Simulation summary

the gas-phase reaction SiCl3N(CH3)2 → CH3NCH2 + SiHCl3 was studied in transition-state theory on CCSD(T)//PBE0-D3(BJ) with Lindemann falloff (remark: the same calculation in ωB97M-V missed its lab check on main-group rates), where its log10(k_uni/s⁻¹) at 300 °C, 100 Pa N2 buffer gas equals -16.5. O vacancy in low-density a-InGaZnO4 (density 5.53 g/cm³) (168-atom sample no. 8, Fermi level at the conduction band minimum, against ½O2) was studied in HISS (remark: a learned potential made the glass; not checked against measurements), where its formation energy of the most stable site plus percolation barrier for migration, charge +2 equals 5.11 eV. Within transition-state theory on r²SCAN+rVV10, one Ne atom in Si2N2O in non-crystalline form (at one cell's bottleneck, in a ring of 7 Si, 6 N and 1 O atoms, centred 1.86 Å from the nearest atom of the undisturbed glass, closest contact Ne to O 2.14 Å) (remark: not checked against measurements; a learned potential made the glass; uncertain by an order of magnitude or more; a real film may be far more permeable) is found to have a decimal logarithm of the permeability P (mol m⁻¹ s⁻¹ Pa⁻¹) of that simulation cell in the dilute-gas limit at 25 °C of -43.8, a decimal logarithm of the permeability P (mol m⁻¹ s⁻¹ Pa⁻¹) of that simulation cell in the dilute-gas limit at 200 °C of -32.8, a decimal logarithm of the permeability P (mol m⁻¹ s⁻¹ Pa⁻¹) of that simulation cell in the dilute-gas limit at 400 °C of -27.1 and a decimal logarithm of the permeability P (mol m⁻¹ s⁻¹ Pa⁻¹) of that simulation cell in the dilute-gas limit at 900 °C of -21.4. MoO2Cl2 adsorbed on a full inhibitor layer of butylphosphonic acid (bound by BuPO3H2 + OH* → PC4H10O3* + H2O; 3.4 per nm²), less one molecule per cell, on amorphous TiO2 with 4.1×10¹⁴ OH/cm² (1.46 nm² cell) was studied in transition-state theory on optB88-vdW//r²SCAN+rVV10 (remark: not checked against measurements; one patch of a glass that a learned potential made; the reference layer relaxed to a lower form; with estimated vibrations), where its Arrhenius activation energy for molecular desorption (400 °C) equals 0.88 eV, its base-10 logarithm of the rate constant for desorption of the intact molecule in s⁻¹ at 250 °C equals 9.4, its base-10 logarithm of the rate constant for desorption of the intact molecule in s⁻¹ at 400 °C equals 11.3 and its base-10 logarithm of the rate constant for desorption of the intact molecule in s⁻¹ at 550 °C equals 12.5. A Pt dopant on a Si site in zinc-blende Si0.5Ge0.5 (an ordered alloy, net spin 2 μB at charge 0 and 1 μB at charge -1) was studied in DD-r²SCAN (remark: the same atoms are lower as another defect; the spin is unsure; the carrier changes its orbital on the way; such barriers missed their lab check, and real ones can be far lower), where its activation barrier for capture of a hole at charge -1, Marcus model equals 0.56 eV. Within r²SCAN, a Zn atom (bonded to 5 O; 2.91 Å from the defect) at interstitial H (charge -1; as a hydroxyl; nearest metals Ga at 2.3 Å, Ga at 2.8 Å, In at 2.9 Å, Zn at 2.9 Å and In at 3.3 Å) in amorphous In-Ga-Zn oxide (In:Ga:Zn = 2:2:1) (remark: such values missed their lab check; a learned potential made the glass; metals trap two of the electrons, and in HSE06 such forms are almost never as stable as charge +1; includes a lasting rearrangement of the glass) is found to have a C_Q(⁶⁷Zn) of -20.1 MHz and an electric-field-gradient (EFG) asymmetry η of 0.89. Within PBE0-D3(BJ)//ωB97X-D3(BJ), gaseous MnBr(CO)5⁺ (doublet, cation of: bromopentacarbonylmanganese) (remark: a ground state's spin is unsure) is found to have an electronic energy of the sextet relative to the doublet of 0.52 eV. Within RPBE on rescaled PBEsol geometries, cobalt aluminide [Pm-3m, No. 221] (remark: not checked against measurements) is found to have a bulk Sharvin conductance per unit area in the [001] direction at room temperature of 0.467 ×10¹⁵ S/m². A15 Mo3Al [Pm-3n] ((001) top surface, current in that plane and perpendicular to [100], single crystal with fully diffuse surfaces) was studied in r²SCAN + a Boltzmann size-effect model (remark: not checked against measurements; its bulk resistivity comes from a calculation that missed its lab check), where its thin-film resistivity at 295 K and 5 nm thickness equals 41.8 μΩ·cm, its thin-film resistivity at 295 K and 10 nm thickness equals 31.1 μΩ·cm and its thin-film resistivity at 295 K and 20 nm thickness equals 25.7 μΩ·cm. The reaction Al* + 3 F* + 3 SiI4(g) → Al vacancy + AlI3(g) + 3 SiFI3(g) at a top Al atom (originally bonded to 4 F and 2 O) on amorphous AlOF (a-AlOF) (in a rebuilt form of the surface, 1.39 nm² cell) was studied in ωB97M-V//r²SCAN+rVV10 (remark: r2SCAN+rVV10 missed its lab check on which materials etch; one site of one small amorphous model), where its overall reaction energy per atom removed equals 4.64 eV. Within r²SCAN, an H on metal at an O vacancy holding one H (charge -1; with two electrons trapped on metals) in amorphous InGaO_x (In/Ga = 3/1) (remark: such values missed their lab check, which had only other elements; a learned potential made the glass; most sites may ionize in a larger cell; some sites include a lasting rearrangement of the glass; most sites are probably less stable than at charge +1) is found to have a magnitude of the ²H NQCC C_Q, 9-site average of 0.071 MHz, a magnitude of the ²H NQCC C_Q, lowest of 9 sites of 0.052 MHz, a maximum magnitude of the ²H quadrupolar coupling constant C_Q over 9 sites of 0.094 MHz and a 1σ scatter of absolute ²H C_Q values over 9 sites of 0.014 MHz. Within ωB97M(2)//PBE0-D3(BJ), the gas-phase reaction InH2(tBu) → InH3 + Me2C=CH2 (remark: not checked against measurements) is found to have a HTS − H_reactants at 298 K, single step of 151.0 kJ mol⁻¹. Within HSE06, interstitial H near the interface of pseudomorphic Si on Si0.75Ge0.25(001) (1.3 Å into the Si from interface 1, bonded to 2 Si at charge +1, bonded to 1 Si at charge -1) (remark: one site in one model; this method missed its lab check) is found to have a U_eff = E(q+1) + E(q−1) − 2E(q) at q = 0 of -0.24 eV. a single Ir adatom on bare β-Si3N4(0001) was studied in r²SCAN+rVV10 (remark: this method missed its lab check on metal adatoms; the surface is metastable, as it has a lower form), where its energy of adsorption from the free atom (negative for stable adsorption) equals -6.008 eV. Within PBE0-D3(BJ)//ωB97X-D3(BJ), the gas-phase dissociative electron attachment e⁻ + Pd(OAc)2 → Pd(OAc)⁻ (rearranged) + OAc (remark: not checked against measurements) is found to have a thermochemical threshold Eth(0 K) of 2.02 eV. A Br dopant on an As site in zinc-blende gallium arsenide [F-43m, No. 216] (charge +2, no free-carrier scattering, 1e20 defects/cm³) was studied in r²SCAN + T-matrix and Boltzmann transport (remark: this method missed its lab check on dopants that give free carriers), where its κ_lat at room temperature with the defects modeled as pure mass disorder equals 42.5 W m⁻¹ K⁻¹.